compound & space group & theory & result \\
\hline
AgKH2 & I-42d & r2SCAN shifted to the HSE06 gap & long-wavelength index of refraction 2.08; high-frequency dielectric constant ε_∞ 4.31; optical constant n at 589 nm 2.18; birefringence Δn at long wavelengths 0.003; birefringence at 589 nm 0.001; Abbe number 13 \\
Ca5In4Ge & P4/mmm & DFT (r2SCAN) & elastic stiffness constant C11 52.8 GPa; elastic stiffness constant C12 33.9 GPa; elastic stiffness constant C13 33.0 GPa; elastic stiffness constant C33 51.3 GPa; elastic stiffness constant C44 37.7 GPa; elastic stiffness constant C66 38.5 GPa \\